aqueous [Ru(C2H8N2)(OH)(H2O)3]⁺, octahedral, singlet, ligand bound by 2 amine N; ligand, in any protonation state: ethylenediamine by ωB97M-V/SMD//B3LYP-D4 with no outer waters → HOMO energy -7.145 eV, LUMO energy (may be a diffuse state) 0.561 eV, continuum solvation energy -322.7 kJ/mol, dipole moment (about the center of mass) 6.93 D
wurtzite aluminium nitride in P6_3mc, S atom occupying a N lattice site paired with a Hf atom occupying an Al lattice site (S(N)–Hf(Al)), charge 0, spin 1, about C3v symmetry, nucleus: N with 4 Al at 1.93 to 1.96 Å and 1 Hf at 2.45 Å, 2.45 Å from the atom with the most spin by HSE06 → principal ¹⁴N hyperfine value (smallest in size) -0.80 MHz, principal ¹⁴N hyperfine value (middle in size) -0.80 MHz, principal ¹⁴N hyperfine value (largest in size) -2.49 MHz, core-polarization part of the isotropic ¹⁴N hyperfine coupling -0.35 MHz
HfSiO4 in I41/amd, F on O's site next to Si on Hf's site, charge 0, spin 1/2, about C1 symmetry, nucleus: Hf with 8 O at 2.05 to 2.30 Å, 3.17 Å from the atom with the most spin by DD-PBE0 on HSE06 geometries (remark: the isotropic part lacks core polarization) → isotropic ¹⁷⁷Hf hyperfine coupling a 1.93 MHz, axial ¹⁷⁷Hf hyperfine coupling b (A∥ = a + 2b) 0.17 MHz
the reaction CO* → C* + O* on Al/Ru-terminated RuAl(110) by harmonic transition-state theory on r2SCAN+rVV10//rev-vdW-DF2 (remark: the same calculation in rev-vdW-DF2 missed its lab check on barriers; the slab's lower magnetic state isn't used) → log10 of the forward rate constant in s⁻¹ (200 °C) -6.2, log10 of the forward rate constant in s⁻¹ (300 °C) -3.1, log10 of the forward rate constant in s⁻¹ (400 °C) -0.8, log10 of the backward rate constant in s⁻¹ (300 °C, per site at unit coverages) -4.5, log10 of the reaction probability per collision from the gas (300 °C) 0.0
bare NiSi(010), in the setting Pnma, whose b is the shortest axis, C atom (bonded to H, 2 C and Co, and to Si of the surface) of intact adsorbed CoCp(CO)2, coverage 0.89 per nm² by PBEsol ΔSCF on r2SCAN+rVV10 geometries (remark: not checked against measurements; the thin slab distorts; the surface is metastable, as it has a lower form; partly dissociated, with a bond stretched by over 18%) → core-level C 1s binding-energy shift (relative to C bonded to H, 2 C and Co in gaseous CoCp(CO)2, after adding the adsorbate-free surface's work function) -2.17 eV
freestanding (100)-oriented Hf0.5Zr0.5O2 thin film 6 cation layers thick, cut from the ferroelectric orthorhombic Pca2_1 phase, polar axis c, Hf and Zr in alternate planes, with 2 NH3 taken up on each face per 26 Å² cell by r2SCAN+rVV10 (remark: not checked against measurements; sensitive to the arrangement of H; the k-mesh can miss a band edge) → ionisation energy (polarization's positive face) 4.18 eV
InAlP2 in P-4m2, Mo atom occupying an Al lattice site (Mo(Al)) by G0W0 from r2SCAN + r2SCAN relaxation energies (remark: less sure for a partly filled d or f shell; not converged with the cell's size; not checked against measurements) → transition level above valence band (0/-1) 1.88 eV
OH-terminated α-cristobalite SiO2(101) with 4.9 single Si-OH groups per nm², band of the O-H stretch of weakly hydrogen-bonded OH bonded to Si (the lower in wavenumber of 2 such; one mode per cell) at the reacting site after the step O-SiMe3* + [AlMe2(OiPr)]2 → O-Al2Me3(OiPr)2* + SiMe4 (earlier: SiMe3(NMe2) binds at O-H and loses NMe2 as HNMe2), 1.6 nm² cell by PBEsol (remark: such values missed their lab check in r2SCAN+rVV10; the product may have lower forms) → harmonic wavenumber 3523 cm-1
Ni(CH2CHCH2)Cp adsorbed on Si-terminated NiSi2(111) precovered with 5.2 CH2CHCH2 per nm², 1.15 nm² cell by optB88-vdW//rev-vdW-DF2 (remark: the same calculation in rev-vdW-DF2 missed its lab check on clean surfaces; the search may have missed a lower arrangement of the layer) → formation energy (against Ni(CH2CHCH2)Cp(g)) -0.80 eV
amorphous gallium-zinc oxide (1:5 Ga:Zn), O atom (neighbours Zn at 1.80 Å (which has 3 O), Ga at 1.91 Å (4 O), Zn at 2.08 Å (4 O); 2.21 Å from the defect) at an O vacancy (charge +2; the missing O was bonded to 1 Ga and 3 Zn; nearest metals Ga at 2.0 Å, Zn at 2.1 Å, Zn at 2.6 Å, Zn at 2.7 Å and Ga at 3.2 Å) by r2SCAN (remark: such values missed their lab check; a learned potential made the glass) → quadrupole coupling C_Q of ¹⁷O 4.67 MHz, field-gradient asymmetry η 0.64
a single W adatom on Ta(110) with Bi in a quarter of its top layer by r2SCAN+rVV10 (remark: a lower site may have been missed; the adatom is metastable, as it's lower once it enters or rearranges the surface; probably depends on the cell's size; the added element's arrangement is assumed) → distance to the nearest Ta atom (at its lowest site) 2.49 Å, height above the clean surface's outermost atom (at its lowest site) 1.13 Å, Bader charge (at its lowest site) -0.52 e, magnitude of its Hirshfeld spin moment (at its lowest site) 0.00 μB
AlClF2 adsorbed on Al-terminated Ni2Al3(10-11) by optB88-vdW//rev-vdW-DF2 (remark: the same calculation in rev-vdW-DF2 missed its lab check) → adsorption energy (negative if bound) -2.69 eV, formation energy (against Al(s), HCl(g), HF(g) and H2(g)) -6.50 eV
amorphous gallium-zinc oxide (5:1 Ga:Zn), O atom (bonded to 2 Ga and 1 Zn; to 2 Ga and 2 Zn without the defect; 2.84 Å from the defect) at an O vacancy (charge +2; the missing O was bonded to 3 Ga; nearest metals Ga at 2.0 Å, Ga at 2.1 Å, Ga at 2.7 Å, Ga at 2.7 Å and Zn at 3.2 Å) by r2SCAN (remark: such values missed their lab check; a learned potential made the glass) → quadrupole coupling C_Q of ¹⁷O -4.96 MHz, field-gradient asymmetry η 0.63
β-Si3N4 in P63/m, C on Si's site next to Ti on Si's site, net spin 0 μB at charge 0 and 1 μB at charge -1, in a metastable form at charge -1 by HISS (remark: such values missed their lab check) → vertical emission energy if radiative (electron capture at charge 0) 2.10 eV, vertical photoionization energy (electron release from charge -1) 3.79 eV, vertical emission energy if radiative (hole capture at charge -1) 2.83 eV, vertical photoionization energy (hole release from charge 0) 4.53 eV
P in place of one Si atom 3.4 Å below the Si/Ti-terminated TiSi(210) surface, axes b < c < a by rev-vdW-DF2 (remark: this method missed its lab check on pure metals) → substitution energy (P taken from gaseous PH3 minus 3/2 H2, Si returned to solid Si) -0.92 eV, segregation energy (from the like site 5.0 Å deep, negative if this site is favored) -0.07 eV
amorphous HfO2 bearing 6.7 OH groups per square nanometer, Br atom (bonded to Hf of the surface; accepting an H bond from O) of reacted SiBr4 (split into Br3Si (on O) and Br (on Hf)), coverage 0.84 per nm² by PBEsol ΔSCF on r2SCAN+rVV10 geometries (remark: not checked against measurements; one small patch, and a learned potential made the glass; other products may be lower) → core-level Br 3d5/2 binding-energy shift (relative to Br bonded to Si in gaseous SiBr4) -3.70 eV